Calculated properties

| crystal | symmetry | theory | result |
|---|---|---|---|
| CuCrSe2 | R3m | r2SCAN shifted to the HSE06 gap | refractive index for 589 nm light polarised normal to the c axis 4.16; refractive index at 589 nm for light polarized along c 3.87 |
| TiNbO4 | P-1 | r2SCAN+U shifted to the HSE06 gap | refractive index at 589 nm for light polarized along c 2.47; refractive index at 589 nm for light polarized at 17° to b 2.75; index of refraction at 589 nm along a principal axis tilted 16° from a 2.92 |
| BaNiTeO6 | P312 | r2SCAN+U shifted to the HSE06 gap | refractive index for 589 nm light polarised normal to the c axis 2.33; refractive index at 589 nm for light polarized along c 2.10 |
| CmClF2 | Cmcm | r2SCAN shifted to the HSE06 gap | index of refraction along a at a wavelength of 589 nm 1.78; n (E ∥ b, λ = 589 nm) 1.83; refractive index at 589 nm for light polarized along c 1.72 |
| NaGa(SeO3)2 | Pnma | r2SCAN shifted to the HSE06 gap | index of refraction along a at a wavelength of 589 nm 1.82; n (E ∥ b, λ = 589 nm) 1.94; refractive index at 589 nm for light polarized along c 1.89 |
| KTaVO5 | C2/c | r2SCAN+U shifted to the HSE06 gap | index of refraction at 589 nm along a principal axis tilted 26° from a 2.09; n (E ∥ b, λ = 589 nm) 2.20; 589 nm refractive index for polarization 50° off the c-axis 2.30 |
| Cs2MnV2O6Br2 | Cmm2 | r2SCAN+U shifted to the HSE06 gap | index of refraction along a at a wavelength of 589 nm 1.86; n (E ∥ b, λ = 589 nm) 1.95; refractive index at 589 nm for light polarized along c 1.93 |
| (C3H6O)(Br2) | C2/c | r2SCAN+rVV10 shifted to the HSE06 gap | index of refraction at 589 nm along a principal axis tilted 27° from a 1.56; n (E ∥ b, λ = 589 nm) 1.94; 589 nm refractive index for polarization 38° off the c-axis 2.12 |
| Cs2NpPuSe4 | P2/m | r2SCAN+rVV10 shifted to the HSE06 gap | index of refraction at 589 nm approximately perpendicular to the bc-plane 2.24; 589 nm refractive index for polarization 3° off the c-axis 2.35; n (E ∥ b, λ = 589 nm) 2.71 |
| FrLiSe | P4/nmm | r2SCAN+rVV10 shifted to the HSE06 gap | refractive index for 589 nm light polarised normal to the c axis 2.26; refractive index at 589 nm for light polarized along c 2.24 |
| CuHgPaTe3 | P21/m | r2SCAN+rVV10 shifted to the HSE06 gap | 589 nm refractive index for polarization 8° off the c-axis 3.55; index of refraction at 589 nm approximately perpendicular to the bc-plane 3.65; n (E ∥ b, λ = 589 nm) 3.83 |
| C9H9N3O6 | P-1 | r2SCAN+rVV10 shifted to the HSE06 gap | index of refraction at 589 nm along a principal axis tilted 51° from a 1.53; 589 nm refractive index for polarization 41° off the c-axis 1.87; refractive index at 589 nm for light polarized at 40° to b 2.08 |
| Ca2Ga2Se2S3 | P-3m1 | r2SCAN+rVV10 shifted to the HSE06 gap | refractive index for 589 nm light polarised normal to the c axis 2.49; refractive index at 589 nm for light polarized along c 2.46 |
| CoPO4 | P21 | r2SCAN+U shifted to the HSE06 gap | 589 nm refractive index for polarization 59° off the c-axis 1.82; n (E ∥ b, λ = 589 nm) 1.87; index of refraction at 589 nm along a principal axis tilted 30° from a 1.91 |
| Rb2AuI | R-3m | r2SCAN+rVV10 shifted to the HSE06 gap | refractive index for 589 nm light polarised normal to the c axis 2.01; refractive index at 589 nm for light polarized along c 1.99 |
| Cd3(CO3)(SeO3)(OH)2 | Pnma | r2SCAN+rVV10 shifted to the HSE06 gap | index of refraction along a at a wavelength of 589 nm 1.82; n (E ∥ b, λ = 589 nm) 1.88; refractive index at 589 nm for light polarized along c 1.83 |